Computed values

Formula; System; Functional; Remark; Total energy minus the combined energy of 0.5 CaTiO3 and 0.5 YAlO3, each in the perovskite structure [meV per formula unit]
perovskite CaTiO3 with 4 Ca replaced by Y and 4 Ti by Al in a supercell of 8 formula units; one quasi-random structure, cell and atomic positions fully optimized; DFT (LDA); "not checked against measurements; the perovskite cell's tilts and polarity may come from its cation order"; 55.2